Q: What does r²SCAN give for K$_{2}$MgSb in P4/nmm, #129?
A: The density is 2.22 g/cm^3, the energy above the lowest-energy combination of other phases is 39 meV per atom, the cohesive energy E$_{c}$ is 2.01 eV atom⁻¹ and the DOS(E$_{F}$) is 0.27 per eV per atom.

Task: estimate the r²SCAN result for Mg$_{2}$AlSiB$_{4}$ in P$\bar{6}$m2, #187.
Answer: density 2.78 g/cm^3, energy above the lowest-energy combination of other phases 97 meV per atom, cohesive energy E$_{c}$ 4.63 eV atom⁻¹ and DOS(E$_{F}$) 0.08 per eV per atom

Task: estimate the r²SCAN result for TaO$_{2}$ in Pca2$_{1}$, #29.
Answer: density 11.25 g/cm^3, energy above the lowest-energy combination of other phases 196 meV per atom, cohesive energy E$_{c}$ 7.24 eV atom⁻¹ and DOS(E$_{F}$) 0.30 per eV per atom
Experimentally, TaO2 (tetragonal, P42/mnm) has a density of 10 g/cm³ (298 K).

Q: What does r²SCAN give for ordered Cd$_{0.375}$Zn$_{0.625}$Br$_{2}$ in C2, #5?
A: The density is 4.11 g/cm^3, the energy above the lowest-energy combination of other phases is 26 meV per atom and the cohesive energy E$_{c}$ is 2.35 eV atom⁻¹.

Q: What does r²SCAN give for TiNb2 in Fmmm?
A: The density is 7.28 g/cm^3, the energy above the lowest-energy combination of other phases is 23 meV per atom, the cohesive energy E$_{c}$ is 5.80 eV atom⁻¹ and the DOS(E$_{F}$) is 1.25 per eV per atom.

Q: What does r²SCAN give for LuInSe$_{2}$ in R$\bar{3}$m, #166?
A: The density is 6.76 g/cm^3 and the cohesive energy E$_{c}$ is 4.38 eV atom⁻¹.

Task: estimate the r²SCAN+rVV10 result for Li$_{5}$In$_{10}$As in P4/mmm, #123.
Answer: density 6.04 g/cm^3, energy above the lowest-energy combination of other phases 80 meV per atom, cohesive energy E$_{c}$ 2.58 eV atom⁻¹ and DOS(E$_{F}$) 0.35 per eV per atom

Q: What does r²SCAN give for Ba$_{2}$VMoO$_{6}$ in Fm$\bar{3}$m, #225?
A: The density is 6.64 g/cm^3, the energy above the lowest-energy combination of other phases is 33 meV per atom, the cohesive energy E$_{c}$ is 5.98 eV atom⁻¹ and the DOS(E$_{F}$) is 0.15 per eV per atom.

Task: estimate the r²SCAN result for SrIrO3 in R-3.
Answer: density 7.84 g/cm^3, energy above the lowest-energy combination of other phases 132 meV per atom, cohesive energy E$_{c}$ 5.20 eV atom⁻¹ and DOS(E$_{F}$) 0.08 per eV per atom

Task: estimate the r²SCAN result for ZrNH in F$\bar{4}$3m, #216.
Answer: density 5.62 g/cm^3, energy above the lowest-energy combination of other phases 29 meV per atom and cohesive energy E$_{c}$ 5.56 eV atom⁻¹

Task: estimate the r²SCAN+rVV10 result for MgHg3Te4 in P-43m.
Answer: density 6.86 g/cm^3, energy above the lowest-energy combination of other phases 13 meV per atom and cohesive energy E$_{c}$ 2.12 eV atom⁻¹

Task: estimate the r²SCAN result for Nd$_{3}$ON$_{2}$ in P$\bar{3}$m1, #164.
Answer: density 7.90 g/cm^3, energy above the lowest-energy combination of other phases -6 meV per atom and DOS(E$_{F}$) 0.16 per eV per atom

Q: What does r²SCAN+U give for K$_{3}$Ni$_{2}$O$_{4}$ in Cmcm, #63?
A: The density is 3.45 g/cm^3 and the energy above the lowest-energy combination of other phases is -11 meV per atom.

Task: estimate the r²SCAN result for Y2O2Te in I4/mmm.
Answer: density 5.84 g/cm^3, energy above the lowest-energy combination of other phases -108 meV per atom and cohesive energy E$_{c}$ 6.49 eV atom⁻¹

Task: estimate the r²SCAN result for Mo$_{3}$Si$_{4}$ in I4/mmm, #139.
Answer: density 6.94 g/cm^3, energy above the lowest-energy combination of other phases 34 meV per atom, cohesive energy E$_{c}$ 5.48 eV atom⁻¹ and DOS(E$_{F}$) 0.24 per eV per atom

Q: What does r²SCAN give for ZrTaC$_{2}$ in R$\bar{3}$m, #166?
A: The density is 10.26 g/cm^3, the energy above the lowest-energy combination of other phases is -18 meV per atom, the cohesive energy E$_{c}$ is 8.12 eV atom⁻¹ and the DOS(E$_{F}$) is 0.27 per eV per atom.

Task: estimate the PBEsol result for Ag$_{2}$Zn$_{2}$Fe(PO$_{4}$)$_{3}$ in Cc, #9.
Answer: density 5.18 g/cm^3

Q: What does r²SCAN+U give for Sr$_{3}$Fe$_{2}$TeO$_{9}$ in P$\bar{3}$m1, #164?
A: The density is 5.78 g/cm^3 and the energy above the lowest-energy combination of other phases is -19 meV per atom.

Task: estimate the r²SCAN+U result for CmVO4 in P21/c.
Answer: density 7.59 g/cm^3 and energy above the lowest-energy combination of other phases 43 meV per atom

Task: estimate the r²SCAN result for Li$_{2}$YScCO$_{2}$ in R3m, #160.
Answer: density 3.99 g/cm^3, energy above the lowest-energy combination of other phases 56 meV per atom and cohesive energy E$_{c}$ 5.48 eV atom⁻¹

Q: What does r²SCAN give for Zr$_{3}$B$_{4}$P in P$\bar{6}$m2, #187?
A: The density is 5.91 g/cm^3, the energy above the lowest-energy combination of other phases is 119 meV per atom, the cohesive energy E$_{c}$ is 6.71 eV atom⁻¹ and the DOS(E$_{F}$) is 0.21 per eV per atom.

Q: What does r²SCAN give for Cu5MgGe2O8 in C2/m?
A: The density is 5.79 g/cm^3, the energy above the lowest-energy combination of other phases is 22 meV per atom and the cohesive energy E$_{c}$ is 4.57 eV atom⁻¹.

Q: What does r²SCAN give for FeNiAl2 in Pmmm?
A: The density is 5.74 g/cm^3, the cohesive energy E$_{c}$ is 4.56 eV atom⁻¹ and the DOS(E$_{F}$) is 0.374 per eV per atom.

Q: What does r²SCAN+rVV10 give for CaMg(O$_{2}$)$_{2}$ in R$\bar{3}$, #148?
A: The density is 3.19 g/cm^3, the energy above the lowest-energy combination of other phases is 143 meV per atom and the cohesive energy E$_{c}$ is 4.56 eV atom⁻¹.

Task: estimate the r²SCAN result for LaLuTi$_{2}$O$_{5}$S$_{2}$ in I4mm, #107.
Answer: density 5.46 g/cm^3, energy above the lowest-energy combination of other phases 22 meV per atom and cohesive energy E$_{c}$ 6.58 eV atom⁻¹

Task: estimate the r²SCAN result for Pt$_{5}$Si$_{3}$ in C2/m, #12.
Answer: density 13.08 g/cm^3, energy above the lowest-energy combination of other phases 88 meV per atom, cohesive energy E$_{c}$ 5.96 eV atom⁻¹ and DOS(E$_{F}$) 0.22 per eV per atom

Q: What does r²SCAN+rVV10 give for Mo4Sb6Te17 in P312?
A: The density is 6.54 g/cm^3, the energy above the lowest-energy combination of other phases is 24 meV per atom and the cohesive energy E$_{c}$ is 3.27 eV atom⁻¹.

Q: What does r²SCAN give for Y$_{5}$N$_{3}$S$_{2}$ in R$\bar{3}$m, #166?
A: The density is 5.35 g/cm^3, the energy above the lowest-energy combination of other phases is 5 meV per atom, the cohesive energy E$_{c}$ is 6.16 eV atom⁻¹ and the DOS(E$_{F}$) is 0.24 per eV per atom.

Q: What does r²SCAN give for TiCoB in Cmcm?
A: The density is 6.13 g/cm^3, the cohesive energy E$_{c}$ is 5.88 eV atom⁻¹ and the DOS(E$_{F}$) is 0.353 per eV per atom.

Q: What does r²SCAN give for KTeO$_{3}$ in Fm$\bar{3}$m, #225?
A: The density is 5.26 g/cm^3, the energy above the lowest-energy combination of other phases is 92 meV per atom and the cohesive energy E$_{c}$ is 3.67 eV atom⁻¹.

Q: What does r²SCAN+rVV10 give for NaHf$_{4}$S$_{7}$ in R3m, #160?
A: The density is 6.48 g/cm^3, the energy above the lowest-energy combination of other phases is 70 meV per atom, the cohesive energy E$_{c}$ is 5.83 eV atom⁻¹ and the DOS(E$_{F}$) is 0.25 per eV per atom.

Task: estimate the r²SCAN+rVV10 result for SnSbSe3 in R3m.
Answer: density 6.01 g/cm^3, energy above the lowest-energy combination of other phases 49 meV per atom, cohesive energy E$_{c}$ 3.20 eV atom⁻¹ and DOS(E$_{F}$) 0.57 per eV per atom